formula & space group & system & functional & remark & B0 [GPa] & expt. \\
\hline
ordered Zn0.5Cd0.5S0.25Se0.25Te0.5 & #81 & m/n superlattice, m = 2, n = 2 & PET-MAD-S 1.6+D3(BJ) (machine-learned potential) & - & 52 & - \\
alpha-ThSi2-type calcium disilicide & - & - & GGA-PBEsol & - & 66 & - \\
hcp silver & #194 & - & DFT-LDA & - & 131 & Ag (Fm-3m): bulk modulus = 100.7 GPa (298 K, isothermal) \\
germanium disulfide (GeS2) & #122 & - & PET-OMat-S (machine-learned potential) & - & 21 & GeS2 (amorphous): bulk modulus = 13.5 GPa \\
HfZnO3 & #161 & - & SevenNet-0+D3(BJ) (machine-learned potential) & - & 187 & - \\
AuAg & #51 & m/n superlattice, m = 1, n = 1 & HSE & - & 115 & - \\
Ga2Al2CoFe2 & #35 & m/n superlattice, m = 2, n = 2 & PET-OMat-S (machine-learned potential) & - & 147 & - \\
PdCu2Ta & #59 & - & EAM (force field) & - & 176 & - \\
InPdV4 & #65 & - & PET-OMAD-S (machine-learned potential) & - & 163 & - \\
MgZnC & P4/mmm & 2 + 2 superlattice & GGA-PBEsol & - & 119 & - \\
CuMoTi2 & #123 & - & PET-OMat-S (machine-learned potential) & - & 139 & - \\
IrGeP & #31 & - & GGA-PBEsol & - & 187 & - \\
MnFeCo2Si2 & Pmc21 & 1 + 1 superlattice & PET-OMat-S (machine-learned potential) & - & 162 & - \\
ZnCo2Mn2Hf & #44 & m/n superlattice, m = 1, n = 1 & GGA-PBEsol & not the ground state & 196 & - \\
Ba2Ag2BiSb & P-3m1 & 2 + 2 superlattice & PET-MAD-S 1.6 (machine-learned potential) & - & 38 & - \\
ordered BaAg2ZnSi0.5Ge0.5 & #25 & m/n superlattice, m = 1, n = 1 & PET-OMat-S (machine-learned potential) & doubtful: it relaxed to a cell whose proportions differ from the given one's by over 8% & 50 & - \\
VTiB2 & #26 & m/n superlattice, m = 1, n = 1 & MACE-MPA-0 (machine-learned potential) & - & 243 & - \\
AuSc & #51 & - & GGA-PBEsol & - & 115 & - \\
InCuSeS & #25 & m/n superlattice, m = 1, n = 1 & PET-MAD-S 1.6 (machine-learned potential) & - & 64 & - \\
AgAl & #187 & m/n superlattice, m = 1, n = 1 & PET-MAD-S 1.6 (machine-learned potential) & - & 92 & - \\
CuMoTi & #129 & - & SevenNet-l3i5 (machine-learned potential) & - & 144 & - \\
NbW3 & Immm & - & PET-OMat-S (machine-learned potential) & - & 263 & - \\
Ti4CdAu & Pmmn & 2 + 2 superlattice & GGA-PBEsol & doubtful: it relaxed to a cell whose proportions differ from the given one's by over 8% & 126 & - \\
LaPd2SbAs & P4/nmm & - & PET-OMat-S (machine-learned potential) & - & 99 & - \\